Computed values

Compound & Symmetry & System & Functional & Remark & Result \\
\hline
monoclinic ZrO$_2$ & No. 14 & Nb$_{\mathrm{Zr}}$–Cl$_{\mathrm{O}}$, -2 charge state, on the oxygen site with 3 zirconium neighbors between 2.05 and 2.16 Å & r2SCAN & - & net atomic charge from Bader analysis for one Zr atom 4.0 Å from the center of the defect 2.54 e; net atomic charge from Bader analysis for one Zr atom 4.1 Å from the center of the defect 2.50 e; net atomic charge from Bader analysis for one O atom 4.5 Å from the center of the defect -1.36 e; net atomic charge from Bader analysis for one O atom 4.7 Å from the center of the defect -1.36 e \\
W(001)/orthorhombic Hf$_{0.5}$Zr$_{0.5}$O$_2$/W(001) stack with 6.0 extra O atoms per nm² & - & Zr atom (bonded to 7 O at 2.05 to 2.49 Å; 2.3 Å from the defect's centre; 3.0 Å into the orthorhombic Hf0.5Zr0.5O2 from the electrode's outer plane that the polarization points towards) at an O vacancy (2.1 Å into the orthorhombic Hf0.5Zr0.5O2 from the electrode's outer plane that the polarization points towards) in a stack & r2SCAN & one small model of the interface; the stack has a lower, rebuilt form & topological (Bader) charge of Zr in the ground state 2.59 e; increase in electron population on the core-hole atom from states within about 1 eV of the Fermi energy 0.82 \\
Cu & No. 225 & cleavage along a (100) plane doped with Zr at Cu sites, 1 Zr per 4 primitive in-plane unit cells (planar density 3.92 × 10¹⁴ cm⁻²), electrically neutral cell, cleaved between layers initially 1.79 Å apart, Zr on the relaxed fracture surface & r2SCAN & - & partial charge on zirconium from Bader analysis 1.41 e; shortest zirconium-copper distance 2.593 Å; height h_Zr above the highest host surface atom 0.43 Å \\
monoclinic HfO2 & P21/c & Al on Hf's site next to Zr on Hf's site, charge -1, atom: Zr with 7 O at 2.04 to 2.33 Å, part of the defect & r2SCAN & - & QTAIM atomic charge of Zr in the ground state 2.66 e \\
additional zirconium atom in the amorphous Ru$_{72}$B$_{28}$ matrix & - & seeded in the largest open-volume sites and relaxed, site-averaged & r2SCAN & a learned potential made the glass & Bader partial charge of zirconium at rest, not at the saddle point 1.70 e; QTAIM atomic volume of Zr at the equilibrium position 12.0 Å3; local magnetic moment of Zr in the relaxed position 0 μ_B; equilibrium distance between Zr and the closest atom 2.46 Å \\
PtAl$_2$ & No. 225 & Zr$_{\mathrm{Pt}}$ center & r2SCAN & - & partial charge on zirconium from Bader analysis 0.58 e; magnetic moment on the Zr atom 0 μ_B; defect relaxation volume 9.8 Å3; shortest zirconium-aluminum distance 2.71 Å; shortest zirconium-platinum distance 3.48 Å \\